Computed values

Cu3Au (Pm-3m), slip by 1/2[1-10] on (111), between atomic planes 2.09 Å apart, under 3% compressive strain along the plane's normal, counting the work against that constant stress / r2SCAN meta-GGA / length of the slip vector, b 2.640 angstrom
a-HfO2 (6.7 OH/nm²), reaction Ti(NMe2)4 → Ti(NMe2)3* + NMe2* (Ti(NMe2)4 = tetrakis(dimethylamido)titanium), cell footprint 1.19 nm² / ωB97M-V//r2SCAN+rVV10 (remark: not checked against measurements; one patch of a glass that a learned potential made) / ΔE, separated reactants → adsorbed products -0.80 eV
amorphous-phase InGaZnO4, Ga atom (neighbours O at 1.86, 1.92, 1.94 and 1.96 Å; H at 1.65 Å; nearest metal Zn at 2.81 Å; 1.65 Å from the defect) at interstitial H (charge -1; as H on metal; nearest metals Ga at 1.7 Å, Zn at 1.7 Å, Zn at 2.8 Å, Ga at 3.1 Å and Zn at 3.2 Å) / LAK ΔSCF on r2SCAN geometries (remark: not checked against measurements; a learned potential made the glass; usually not the lowest form at this charge; without the cell's charged background, about 0.2 eV higher per unit of positive charge) / core-electron binding energy shift ΔCEBE of Ga 2p from the Ga mean in the defect-free film -0.47 eV
Ru (hcp) sigma-7 (21-30)[0001] symmetric tilt boundary containing Cl, most stable interstitial site, solute coverage of 1 atom per 0.61 nm² / r2SCAN meta-GGA (remark: this method missed its lab check) / E_seg relative to a substitutional site in bulk Ru (negative if bound) -1.62 eV
the reactant complex of the gas-phase ligand exchange NbF5 + Al(CH3)2Cl → NbClF4 + Al(CH3)2F, singlet / PW6B95-D3(BJ)//ωB97X-D3(BJ) (remark: not checked against measurements) / enthalpy relative to the separated reactants at 298 K -90.6 kJ mol⁻¹
Σ33 (714)[11-2] symmetric tilt grain boundary in bcc Mo / r2SCAN meta-GGA (remark: this method missed its lab check) / grain boundary energy (γgb) 2.231 J m-2 / excess volume per unit interface area 0.30 angstrom
CH3N(CH)CHCN(CH2)CH3* dissociation to CH3N(C)CHCN(CH2)CH3* + H* at the (0001) surface of cobalt / rev-vdW-DF2 / d(C–H) at the transition state for the bond being cleaved 1.52 angstrom / ν_imag of the transition state (magnitude, slab frozen) 726 cm-1 / total net Bader charge of the adsorbed species in the TS geometry -1.13 e / zero-point energy contribution to the forward activation barrier -0.12 eV
the gas-phase reaction Ti(NMe2)4(NCMe) → Ti(NMe2)4 + MeCN, NCMe: acetonitrile / r2SCAN-D4//PBE0-D3(BJ) (remark: not checked against measurements; a ligand is only loosely held) / enthalpy of bond dissociation at 298 K 19.0 kJ mol⁻¹
gas-phase dissociation HfCl3(OtBu)⁺ → HfCl3⁺ + OtBu / ωB97M-V//ωB97X-D3(BJ) (remark: not checked against measurements) / energy of dissociation at 0 K 3.37 eV
an isolated pair of neutral Si and Cs atoms, lowest electronic state found, relative to the separate atoms / scalar-relativistic CCSD(T) (remark: not checked against measurements) / interaction energy at a separation of 1.3 Å 54.16 eV / interaction energy at a separation of 1.4 Å 37.81 eV / interaction energy at a separation of 1.5 Å 26.20 eV / interaction energy at a separation of 1.6 Å 18.08 eV / interaction energy at a separation of 1.8 Å 8.539 eV / interaction energy at a separation of 2 Å 3.949 eV
molybdenum silicide MoSi2 (I4/mmm), isolated [100] nanowire with a diameter of 1.06 nm, made, 21-atom Mo7Si14 repeat unit / PBEsol on rescaled r2SCAN geometries (remark: this method missed its lab check on elements' work functions) / WF 4.74 eV
wurtzite GaN (P63mc), vacancy of Ga next to interstitial F, charge +1, spin 3/2, about C3v symmetry, nucleus: F with 1 N at 1.46 Å, part of the defect, 2.58 Å from the atom with the most spin / HSE06 hybrid DFT (remark: a state with opposed spins is lower; the ground state is unsure; in a test radical the isotropic part was over 25% off the all-electron value) / a_iso(¹⁹F) 165 MHz / anisotropic ¹⁹F hyperfine constant b (A∥ = a + 2b) -11.0 MHz
CH3C(CH)O* dissociation to CH3C(C)O* + H* at the (111) surface of nickel / harmonic transition-state theory on r2SCAN+rVV10//rev-vdW-DF2 (remark: the same calculation in rev-vdW-DF2 missed its lab check on barriers) / log10 kf(200 °C) in s⁻¹ 6.6 / log10 kf(300 °C) in s⁻¹ 7.8 / log10 kf(400 °C) in s⁻¹ 8.6 / log10 of the reverse rate constant in s⁻¹ at 300 °C, per site at unit coverages 8.3
a-SiO2 (4.1 OH/nm²), reaction O-[C5H13O2Si]* + Hf(MeCp)2Me(OMe) → O-Hf(MeCp)2(OMe)* + [C5H13O2Si]Me (Hf(MeCp)2Me(OMe) = methoxo(methyl)bis(methylcyclopentadienyl)hafnium) at a full inhibitor layer of trimethoxy(propyl)silane (bound by Si(nPr)(OMe)3 + H* → SiC5H13O2* + CH4O; 2.8 per nm²), less one molecule per cell,, cell footprint 1.45 nm² / optB88-vdW//r2SCAN+rVV10 (remark: not checked against measurements; a spectator ligand has slipped on or left its metal; one patch of a glass that a learned potential made; the slab has a lower form) / ΔE, separated reactants → adsorbed products -0.11 eV
NH2/H-terminated Si(100)-(2×1) (one of each per dimer, all NH2 on the same side of the dimer row), loss peak (mostly the Si-H stretch of SiH bonded to three Si) in the infrared difference spectrum (after less before, reacting groups only, field normal to the surface, 20 cm-1 line width) of the step N-H* + HfCl4 → N-HfCl3* + HCl, cell covering 1.2 square nanometres / r2SCAN+rVV10 (remark: not checked against measurements; this method's intensities are noisy on Si and Ge, and weak ones by twofold or more; the product may have lower forms) / IR int. loss (normalized per cell, height-matched single line) 66 km/mol
formation of WC4F6O4(g) from 1/2 W2(O2CCF3)4(s), molecules joined by long bonds, space group P-1, 1 formula unit per primitive cell, hypothetical packing copied from the Mo analogue / rev-vdW-DF2 (remark: this method missed its lab check on differences between like compounds; probably too high, as the crystal has no thermal expansion or disorder; a very soft mode may overstate the entropy and pressure) / entropy change on sublimation at 298 K and 1 bar 280 J/(mol K)
(0001) surface of β-Si3N4 with 6.0 OH and 6.0 NH groups per square nanometre, reaction N-H* + Ru(dmpd)2 → N-Ru(dmpd)* + Hdmpd (Ru(dmpd)2 = bis(2,4-dimethylpentadienyl)ruthenium), cell footprint 1.50 nm² / optB88-vdW//r2SCAN+rVV10 (remark: not checked against measurements; the slab has a lower form) / ΔE, separated reactants → adsorbed products 0.02 eV / ΔEr for non-interacting reactants going to non-interacting products 0.81 eV / energy of desorption of the volatile product 0.79 eV
Ge(110) with a monolayer of H (one on each outermost Ge atom), etch step (*Ge)(*GeH)2GeF + HF(g) + HF(g) → (*Ge)(*GeH)GeF2 + *GeH2 + HF(g) (HF breaking the Ge-Ge chain bond, with a second HF as the proton's relay), computational cell spanning 1.36 nm² in the surface plane / HSE06-D3(BJ)//r2SCAN+rVV10 (remark: its k-points omit Γ, so the gap may be too wide) / position of the slab's lowest empty electronic level after the step and loss of any gaseous product (vacuum level set to zero) -3.04 eV
dissociative ionization of gaseous AlH2(PH3) into AlH(PH3) + H⁺ + 2 e⁻ by electron impact / ωB97M-V//ωB97X-D3(BJ) (remark: not checked against measurements) / 0 K thermochemical threshold energy 15.68 eV
aqueous Si–C hydrolysis by H2O in SiC or SiCO modeled as a Si(OH)3-CH2SiH3 cluster, pure water, 2 explicit water molecules added, direct reaction, no adduct formed / DLPNO-CCSD(T)/CBS//B3LYP-D4 plus ωB97M-V/SMD solvation (remark: this method missed its lab check) / Δ‡G at 25 °C (greatest increase from the reactants or any preceding local minimum) 202.6 kJ mol⁻¹ / log10 of the pseudo-first-order Eyring rate constant per bond in s⁻¹ at 25 °C in pure water -22.7
nickel silicide Ni3Si (Pm-3m), Ni interstitial / DFT (PBEsol) (remark: the same calculation in r2SCAN missed its lab check on diffusion in compounds) / migration energy barrier 0.23 eV / diffusion activation energy Q, E_f + Em, stoichiometric composition at 300 °C 3.81 eV
Nb3Al intermetallic (Pm-3n), Al antisite on the Nb site / RPBE + defect scattering theory (remark: not checked against measurements; the lattice has imaginary phonons in one or more functionals) / residual resistivity per atomic percent in the dilute limit 20.8 μΩ cm per at.%
hydroxylated α-Al2O3(0001), with 15.3 bridging OH per nm², reaction O-SiMe3* + AlMe3 → O-AlMe2* + SiMe4 (inhibitor's displacement; following O-H* + SiMe3(NMe2) → O-SiMe3* + HNMe2; the grafted Si is bonded to one O of the surface), 1.37 nm² cell / r2SCAN+rVV10 (remark: not checked against measurements; other bonds change too) / energy change on going from the separated reactants to the separated products -1.10 eV / energy of the adsorbed products relative to the separated reactants, before desorption -1.57 eV / energy required to desorb the gaseous product 0.48 eV
an isolated pair of neutral Ni and Sb atoms, lowest electronic state found, head-on collision, by centre-of-mass energy / scalar-relativistic LDA (remark: not checked against measurements) / classical turning point at 1 eV 1.724 angstrom / classical turning point at 3 eV 1.662 angstrom / classical turning point at 10 eV 1.524 angstrom / classical turning point at 30 eV 1.332 angstrom / classical turning point at 100 eV 1.089 angstrom / classical turning point at 300 eV 0.861 angstrom
H interstitial in amorphous In-Ga-Zn-O (In:Ga:Zn = 1:2:1), N = 171 atoms, sample 7, EF − E_CBM = 0, with respect to ½H2 / HSE06 (relaxed in HSE06) (remark: a learned potential made the glass; the activation energy is too high, to judge by measurements) / formation plus migration energy for long-range diffusion, from the lowest-energy site, charge state +1 0.62 eV
Si0.5Ge0.5(100)-(2×1) with one H per dimer atom, etch step (*Ge)2(*SiH)GeH + HF(g) + HF(g) → (*Ge)2(*SiH)GeF + HF(g) + H2(g) (HF replacing H, with a second HF as the proton's relay), simulation cell with a 1.22 nm² cross-section parallel to the surface / transition-state theory on ωB97M-V//r2SCAN+rVV10 (remark: r2SCAN+rVV10 missed its lab check on barriers; one random arrangement of the alloy) / lg(k/s⁻¹) at 25 °C, reactant already adsorbed -8.2 / lg(k/s⁻¹) at 250 °C, reactant already adsorbed 0.2 / lg(k/s⁻¹) at 600 °C, reactant already adsorbed 4.7
the gas-phase dissociative electron attachment e⁻ + SiCl3(OSiMe3) → SiCl2(OSiMe3)⁻ + Cl / ωB97M-V//ωB97X-D3(BJ) (remark: not checked against measurements) / 0 K thermochemical threshold energy 2.24 eV
freestanding (110)-oriented cubic Fm-3m ZrO2 thin film with a thickness of 12 cation layers, clean surface, symmetry-constrained / one-shot HSE06 on r2SCAN+rVV10 orbitals and geometries (remark: not checked against measurements; keeps its phase only while its symmetry is held) / surface formation energy (mean of both faces) 1.4 J m-2 / ΔE vs. bulk monoclinic (P21/c) 444.0 meV per cation
pristine MgO(100) surface, reaction SiMe3(NMe2) → SiMe3* + NMe2* (dissociative adsorption), cell cross-section 1.41 nm² parallel to the surface / r2SCAN+rVV10 (remark: not checked against measurements) / adsorption energy prior to reaction, negative for binding -0.87 eV / reaction energy from separated reactants to product 0.26 eV
gas-phase dissociation HfF4(NMe3) → HfF4 + NMe3 / B2GP-PLYP-D3(BJ)//ωB97X-D3(BJ) (remark: not checked against measurements) / dissociation energy at 0 K 1.33 eV
the reaction P2* → 2 P* on Ir(211) / rev-vdW-DF2 / stretched P–P distance of the dissociating bond in the transition state 2.58 angstrom / ν_imag of the transition state (magnitude, slab frozen) 93 cm-1 / total net Bader charge of the adsorbed species in the TS geometry 0.32 e / zero-point energy contribution to the forward activation barrier -0.01 eV
amorphous In-Ga-O with In:Ga = 1:5, O atom (bonded to 2 In and 1 Ga; 3.55 Å from the defect) at interstitial H (charge +1; as a hydroxyl; nearest metals In at 2.4 Å, Ga at 2.5 Å, In at 2.6 Å, Ga at 3.0 Å and Ga at 3.4 Å) / r2SCAN meta-GGA (remark: such values missed their lab check; a learned potential made the glass) / ¹⁷O QCC (C_Q) 5.43 MHz / η (EFG) 0.43